We ran r2SCAN on tetragonal FeCoAl4 (space group P4/mmm) and found that its average volume per atom is 15.5 Å3/atom.
When tetragonal PbZr3O2 (space group P-4m2) is calculated with r²SCAN+rVV10, the theoretical band gap Eg is 0.00 eV.
When Bi2NbO5 (space group P2) is calculated with r²SCAN+rVV10, the E_f is -2.00 eV per atom.
We ran r²SCAN+rVV10 on LaSnTaO6 (space group P21/m) and found that its average volume per atom is 13.2 Å3/atom.
Experiment gives Mn(OH)2 (P-3m1) a formation enthalpy of -1.441 eV/atom (298 K, precipitate). When pyrochroite manganese(II) hydroxide is calculated with r²SCAN+U, the E_f is -1.47 eV per atom.
When Mg2ZrO3 (space group P63/mmc) is calculated with r2SCAN, the volumetric mass density is 4.92 g/cm^3, the signed distance to the hull of all other phases (positive above) is 266 meV/atom and the cohesive energy (E_coh) is 5.62 eV per atom.
When orthorhombic ZnRuF7 (space group Cmmm) is calculated with r²SCAN+rVV10, the E_f is -1.88 eV per atom.
When orthorhombic Nb2V10Au3Hg (space group Pmmm) is calculated with r2SCAN, the E_f is -0.05 eV per atom.
When orthorhombic In2MoO6 (space group Pbcn) is calculated with r2SCAN, the average volume per atom is 12.4 Å3/atom.
When triclinic CrMoF7 (space group P-1) is calculated with r²SCAN+U+rVV10 (remark: the magnetic order is undecided), the magnetic moment per atom is 0.00 μB per atom.
When GaSiSb (space group P3) is calculated with r²SCAN+rVV10, the E_f is -0.08 eV per atom.
We ran r2SCAN on TiNbCrMnNi (space group P4/mmm) (remark: the magnetic order is undecided) and found that its highest magnetic moment on any atom is 3.13 Bohr magnetons, its magnetization is 0.48 T, its absolute value of the spin polarization at EF is 35 % and its energy gain of the FM state over the most stable alternative spin configuration is 1 meV per magnetic atom.